First-principles data

When the reaction Si-O + HF → Si-F + H-O of one molecule with one Si-O bond in Si<sub>36</sub>F<sub>8</sub>O<sub>68</sub> model of FSG (SiOF) containing 7 atom % F (transition state for attack on a representative 1.63 Å Si–O bond, attacked Si coordinated by 4 O, leaving O by 2 Si at 130° to that bond) is calculated with r²SCAN+rVV10 (remark: the glass is a bond-switching model), the wavenumber of the imaginary mode with the remaining glass immobilised is 302 1/cm, the distance of the departing oxygen atom from the attacked silicon atom is 1.77 angstrom, the distance between the attacked Si and the F of the molecule is 2.02 angstrom, the interatomic distance between the reacting molecule's F and the migrating H is 1.26 angstrom and the distance of the transferred hydrogen atom from the leaving oxygen atom is 1.10 angstrom.
When osmium replacing iridium at the 60-degree (1/2)⟨110⟩ dislocation in cubic Ir [Fm-3m, cubic] (dislocation with b = 1/2⟨110⟩ lying along ⟨110⟩ in the (111) slip plane, defect–image distance 8.1 Å along the line) is calculated with r²SCAN on PBEsol geometries (remark: this method missed its lab check in other metals), the binding energy to the dislocation (positive = attractive) is 0.04 eV.
When the sulfur-gallium pair (S<sub>O</sub>–Ga<sub>i</sub>) in β-Ga<sub>2</sub>O<sub>3</sub> (charge +1, on the Ga site with 6 O at 1.94 to 2.08 Å and the O site with 3 Ga at 1.84 to 1.94 Å, atom: O with 4 Ga at 1.90 to 2.13 Å, 2.1 Å from the defect) is calculated with PBEsol ΔSCF on r²SCAN geometries (remark: such values missed their lab check), the O 1s binding energy shift with respect to the corresponding site in the pristine bulk is 0.89 eV and the O 1s core-level binding energy shift relative to the average over O sites in the perfect crystal is 1.00 eV.
When Hf<sub>2</sub>InC MAX phase [P6<sub>3</sub>/mmc, hexagonal] (r²SCAN geometry) is calculated with HSE06 + Boltzmann transport with a constant relaxation time (remark: the same calculation in r2SCAN missed its lab check on Hall coefficients for a constant mean free path; the mean Hall coefficient's sign depends on the scattering that is assumed; so anisotropic that a polycrystal's value can lie far from the mean), the low-field ordinary Hall constant at 295 K for a field applied along the a direction (positive if hole-like) is -4.92 ×10⁻¹⁰ m³/C, the low-field ordinary Hall coefficient R<sub>H</sub> at 295 K for B ∥ c is 1.87 ×10⁻¹⁰ m³/C and the ordinary Hall effect (OHE) coefficient averaged over orientations at 295 K (weak field, negative for electrons) is -2.66 ×10⁻¹⁰ m³/C.
We ran CCSD(T)//PBE0-D3(BJ) on the gas-phase reaction SiMe(OMe)3 + NH3 → Si(NH2)(OMe)3 + CH4 (remark: not checked against measurements; the barrier from the reactants' complex may be much higher) and found that its Δ‡H (one step, 298 K, from separated reactants) is 210.9 kJ mol⁻¹.
We ran transition-state theory on ωB97M-V//r²SCAN+rVV10 on the reaction Si-H* + SiH3(NSi2H6) → Si-NSi2H6* + SiH4 on silicon (100) surface, 2×1 dimer reconstruction, with one hydrogen atom on each dimer atom (1.18 nm² slab cell, gas phase at 10 Pa) (remark: r2SCAN+rVV10 missed its lab check on sticking probabilities; the saddle covers only part of the step; with estimated vibrations) and found that its log10 of the net rate per site in s⁻¹ at 150 °C, for this reaction in the absence of competing ones is -16.6, its log10 of the net rate per site in s⁻¹ at 250 °C, for this reaction in the absence of competing ones is -13.8, its log10 of the net rate per site in s⁻¹ at 350 °C, for this reaction in the absence of competing ones is -11.9 and its log10 of the net rate per site in s⁻¹ at 450 °C, for this reaction in the absence of competing ones is -10.5.
We ran r²SCAN-D4//ωB97X-D3(BJ) on the ionizing collision of an electron with a free TeOF<sub>2</sub> molecule producing TeOF + F⁺ + 2e (remark: not checked against measurements) and found that its thermochemical threshold E<sub>th</sub>(0 K) is 21.62 eV.
When an O atom (of a hydroxyl; neighbours In at 2.14 Å (which has 5 O), In at 2.21 Å (5 O), In at 2.54 Å (6 O); H at 1.002 Å; 1.0 Å from the defect) at interstitial H (charge -1; as a hydroxyl; nearest metals In at 2.4 Å, In at 2.5 Å, In at 2.6 Å, Ga at 2.9 Å and In at 2.9 Å) in amorphous indium gallium oxide with an atomic In:Ga ratio of 3:1 is calculated with LAK ΔSCF on r²SCAN geometries (remark: a learned potential made the glass; it may ionize in a larger cell; metals trap two of the electrons, and in HSE06 such forms are almost never as stable as charge +1; without the cell's charged background, about 0.2 eV higher per unit of positive charge), the O 1s core-level binding energy shift relative to the O average in the defect-free film is 0.90 eV.
When the band of the antisymmetric C-H stretch of CH3 bonded to Si (6 modes per cell) at the reacting site after the step O-H* + SiMe3(OEt) → O-SiMe3* + EtOH on amorphous SiO2 with 4.1 OH per nm² (1.5 nm² cell) is calculated with rev-vdW-DF2 (remark: one small patch, and a learned potential made the glass; the product may have lower forms), the average length of the stretching bonds is 1.102 angstrom.
When a free-standing (100) film of 6 cation layers cut from rutile (P42/mnm) SnO2 (2×1 cell, with 1 × (O replaced by 2 Cl) on each face per 30 Å² cell) is calculated with r²SCAN+rVV10 (remark: not checked against measurements), the surface formation energy (mean of both faces, relative to the crystal and free HCl and H2O at 0 K) is 0.91 J/m^2, the energy relative to the bulk rutile (P42/mnm) phase and free HCl and H2O at 0 K is 288.4 meV per cation, the energy of the exchange reaction between the bare film and HCl, evolving H<sub>2</sub>O, per O replaced by 2 Cl (negative if exothermic) is -1.460 eV, the magnitude of the vacuum-level offset between the two faces is 0.00 eV and the ionisation potential shift relative to the clean slab (measured from the bulk valence band maximum, averaged over the two faces) is 0.36 eV.
We ran HSE06 on r²SCAN geometries on a Zn atom (bonded to 4 O; 2.70 Å from the defect) at interstitial H (charge -1; as H on metal; nearest metals Ga at 1.7 Å, Zn at 1.7 Å, Ga at 2.5 Å, Zn at 2.7 Å and Ga at 3.0 Å) in amorphous In-Ga-Zn oxide (In:Ga:Zn = 1:2:1) (remark: such values missed their lab check; a learned potential made the glass; usually not the lowest form at this charge; includes a lasting rearrangement of the glass; the sign means little, as η is near 1) and found that its ⁶⁷Zn quadrupole coupling constant (C_Q) is 22.3 MHz.
We ran LAK + Boltzmann transport with a constant relaxation time on Sr2Au6Zn3 [R-3c] (r2SCAN structure) (remark: the same calculation in r2SCAN missed its lab check on Hall coefficients for a constant mean free path; the mean Hall coefficient's sign depends on the scattering that is assumed) and found that its low-field ordinary Hall constant at 295 K for a field applied along the a direction (positive if hole-like) is -1.12 ×10⁻¹⁰ m³/C, its low-field ordinary Hall coefficient R<sub>H</sub> at 295 K for B ∥ c is 2.97 ×10⁻¹⁰ m³/C and its ordinary Hall effect (OHE) coefficient averaged over orientations at 295 K (weak field, negative for electrons) is 0.241 ×10⁻¹⁰ m³/C.
We ran harmonic transition-state theory on optB88-vdW//rev-vdW-DF2 on the reaction Mo(N(CH3)2)2* → Mo(CH3NCH2)(N(CH3)2)* + H* on Mo(111) (remark: the same calculation in rev-vdW-DF2 missed its lab check on barriers) and found that its log10(k<sub>f</sub>/s⁻¹) at 200 °C is 8.6, its log10(k<sub>f</sub>/s⁻¹) at 300 °C is 9.3, its log10(k<sub>f</sub>/s⁻¹) at 400 °C is 9.9 and its 300 °C reverse rate constant per site at unit coverages, log10(k/s⁻¹) is 7.3.
When an O vacancy near the interface of amorphous HfO2 on amorphous InGaZn4O7 (0.2 Å into the amorphous HfO2 from interface 1) is calculated with TASK (remark: one site in one model; one charge is only metastable; the defect moves or rebonds away from this site; includes a wider rearrangement of the stack; a lower structure may be missing; the same calculation in HSE06 missed its lab check), the +2/+1 CTL referenced to the VBM of amorphous InGaZn<sub>4</sub>O<sub>7</sub> is 5.09 eV.
When the activated complex through which MoO<sub>2</sub>Br<sub>2</sub> and SiCl<sub>4</sub> exchange ligands in the gas phase to form MoO<sub>2</sub>BrCl and SiBrCl<sub>3</sub> (singlet pathway) is calculated with ωB97X-D3(BJ), the breaking molybdenum–bromine bond distance is 2.58 angstrom, the Mayer bond order of the breaking Mo–Br bond is 0.65, the breaking silicon–chlorine bond distance is 2.30 angstrom, the Mayer bond order of the breaking Si–Cl bond is 0.70, the length of the developing molybdenum–chlorine bond is 2.51 angstrom and the BO_Mayer(Mo–Cl) of the forming bond is 0.57.
We ran CCSD(T)//ωB97X-D3(BJ) on the EI fragmentation WF + e⁻ → F⁺ + W + 2e⁻ in the gas phase (remark: not checked against measurements; a ground state's spin is unsure) and found that its thermochemical threshold E<sub>th</sub>(0 K) is 22.67 eV.
When the reaction O-H* + Ti(OiPr)4 → O-Ti(OiPr)3* + iPrOH (first ligand exchange) on bixbyite-structure In<sub>2</sub>O<sub>3</sub>(111) surface hydroxylated with 3.4 bridge-bonded OH per nm² (surface supercell of 1.78 nm²) is calculated with rev-vdW-DF2//r²SCAN+rVV10 (remark: not checked against measurements), the adsorption energy prior to reaction, negative for binding is -1.77 eV, the reaction energy ΔE, separated reactants → separated products is -0.99 eV, the E(separated products, best site found) − E(separated reactants) is -1.32 eV, the product-complex energy relative to the separated reactants (products adsorbed, not yet desorbed) is -2.27 eV and the energy of desorption of the gaseous product is 1.28 eV.
When the reaction CHCC* → CH* + C2* on Si-terminated C49-TiSi2(021) (axes a < c < b) is calculated with r²SCAN+rVV10//rev-vdW-DF2 (remark: the same calculation in rev-vdW-DF2 missed its lab check), the activation energy (E<sub>a</sub>) relative to the adsorbed reactant state is 1.68 eV.
When a vacancy of O next to a vacancy of Si in HfSiO4 [I41/amd] (charge -1, spin 1/2, about C1 symmetry, nucleus: Hf with 8 O at 1.92 to 2.37 Å, 4.48 Å from the atom with the most spin) is calculated with DFT-HSE06 (remark: this charge is never the stable one; the isotropic part lacks core polarization), the isotropic hyperfine coupling constant of ¹⁷⁷Hf is 5.63 MHz and the ¹⁷⁷Hf dipolar HFC A<sub>dip</sub> (A∥ = A<sub>iso</sub> + 2A_dip) is 0.66 MHz.
When a wurtzite AlN(0001) capacitor with short-circuited Rh(111) electrodes (8 cation layers thick, fcc Rh strained to match the film, abrupt interfaces, single domain) is calculated with PBEsol on r²SCAN+rVV10 geometries (remark: not checked against measurements), the E<sub>⊥</sub> in the film (normal to the film plane, negative if opposing P) is -0.3 MV/cm.
We ran ωB97X-D3(BJ) on gaseous Si(O)MeCl⁻ (doublet, anion of: chloro(methyl)oxosilicon) and found that its sum of Hirshfeld atomic spin populations over the methyl ligand is 0.13 and its unpaired spin population on chlorine from Hirshfeld analysis is 0.09.
We ran DFT-r2SCAN on an In atom (bonded to 5 O; 3.41 Å from the defect) at interstitial H (charge -1; as a hydroxyl; nearest metals Ga at 2.4 Å, Ga at 2.4 Å, In at 2.6 Å, In at 2.7 Å and In at 2.9 Å) in amorphous InGaZnO4 (cooled at 3 K/ps) (remark: such values missed their lab check, which had only other elements; a learned potential made the glass; metals trap two of the electrons, and in HSE06 such forms are almost never as stable as charge +1) and found that its nuclear quadrupole interaction constant C_Q(¹¹⁵In) is 288 MHz and its EFG asymmetry parameter η is 0.20.
We ran r²SCAN ΔSCF on r²SCAN+rVV10 geometries on a surface Zn atom (bonded to 3 O, and to O of the adsorbate; 1.4 Å below the adsorbate-free surface's top heavy atom) beside the adsorbed product of the step O-H* + MoO2Cl2 → O-MoO2Cl* + HCl on (0001) face of wurtzite-structure ZnO after hydroxylation, carrying 5.6 OH bridges per nm² (surface concentration Γ = 0.92 nm⁻²) (remark: its lab check passed, but had no case like this; the slab has an unscreened polarization field; the slab's own field lowers the top's lines by roughly 0.2 eV against the substrate's; the product may have lower forms) and found that its XPS chemical shift of Zn 2p3/2 from the substrate component is 0.28 eV and its Zn 2p3/2 initial-state shift vs. the substrate line is 0.26 eV.
We ran r²SCAN+rVV10 on HF adsorbed on a free monolayer of h-BN (coverage 0.74 per nm², intact) and found that its sum of the net atomic Bader charges over the adsorbate is -0.05 e and its shift in the local vacuum level above the surface upon adsorption is 0.57 eV.
We ran B2GP-PLYP-D3(BJ)//ωB97X-D3(BJ) on the H⁻ + AsH<sub>2</sub>⁺ ion-pair channel of gas-phase AsH<sub>3</sub> under electron impact (remark: not checked against measurements) and found that its thermochemical threshold E<sub>th</sub>(0 K) is 11.87 eV.
We ran HISS on cobalt in an interstitial position (Co<sub>i</sub>) in corundum (Al<sub>2</sub>O<sub>3</sub>) (overall spin moment 2 μB when the defect charge is +1, 1 μB when it is 0) (remark: one charge is never the lowest (negative U); a lower electronic state was found; such values missed their lab check) and found that its E<sub>rel</sub> (q = +1, from the q = 0 geometry) is 2.75 eV, its Huang–Rhys factor S for relaxation in charge state +1 from the geometry of charge state 0 is 73, its 1D effective phonon energy ħΩ, charge +1, +1/0 CCD is 34 meV, its E<sub>rel</sub> (q = 0, from the q = +1 geometry) is 1.99 eV, its Huang–Rhys factor S for relaxation in charge state 0 from the geometry of charge state +1 is 58 and its 1D effective phonon energy ħΩ, charge 0, +1/0 CCD is 30 meV.
We ran rev-vdW-DF2 on SiBrCl<sub>3</sub>/TaSi<sub>2</sub>(10-12) (Si-terminated) and found that its intra-adsorbate Cl–Si bond length is 2.04 angstrom and its intra-adsorbate Si–Br bond length is 2.21 angstrom.
When H interstitial in amorphous In-Ga-Zn-O (In:Ga:Zn = 4:2:3) (number of atoms: 168, sample index: 1) is calculated with DFT-r2SCAN (remark: a learned potential made the glass; not checked against measurements), the E<sub>mean</sub> over all O sites − E<sub>min</sub> (lowest found), charge state +1 is 0.90 eV and the energy standard deviation across all O sites, charge +1 is 0.35 eV.
When CoH(PF<sub>3</sub>)<sub>3</sub>/CoSi<sub>2</sub>(111) (Si-terminated) is calculated with RPBE//rev-vdW-DF2 (remark: the same calculation in rev-vdW-DF2 missed its lab check), the formation energy (reference phases: Co(s), HF(g), PH<sub>3</sub>(g), H<sub>2</sub>(g)) is -4.16 eV.
We ran r²SCAN on HSE06 geometries on a vacancy of In in zinc-blende InP [F-43m] (charge -2, spin 1/2, about C3v symmetry, nucleus: In with 4 P at 2.51 to 2.59 Å, 4.9 Å from the atom with the most spin, mean of 6 alike) (remark: the isotropic part lacks core polarization; in a test radical the isotropic part was over 25% off the all-electron value) and found that its ¹¹⁵In isotropic hyperfine constant is -9.64 MHz and its axial hyperfine parameter b for indium-115 (with A∥ = a + 2b) is 0.24 MHz.
When tetragonal CsRu<sub>2</sub>As<sub>2</sub> [I4/mmm, tetragonal] (r²SCAN geometry) is calculated with r²SCAN + Boltzmann transport with a constant mean free path (remark: not checked against measurements), the [ρ(B) − ρ(0)]/ρ(0) (orbital, B ⊥ J, mean of three axes, Bλ = 100 T nm) is 1.3 %, the [ρ(B) − ρ(0)]/ρ(0) (orbital, B ⊥ J, mean of three axes, Bλ = 1000 T nm) is 26 %, the longitudinal orbital MR ratio [ρ(B) − ρ(0)]/ρ(0) at Bℓ = 100 T nm, three-axis mean is 0.22 % and the longitudinal orbital MR ratio [ρ(B) − ρ(0)]/ρ(0) at Bℓ = 1000 T nm, three-axis mean is 2.2 %.
We ran r²SCAN+rVV10//rev-vdW-DF2 on SiHCl3 adsorbed on Ni/Si-terminated NiSi(111) (remark: the same calculation in rev-vdW-DF2 missed its lab check on binding energies) and found that its harmonic Gibbs free energy of adsorption at 10 Pa and 200 °C is 0.76 eV, its harmonic Gibbs free energy of adsorption at 10 Pa and 300 °C is 1.00 eV and its harmonic Gibbs free energy of adsorption at 10 Pa and 400 °C is 1.23 eV.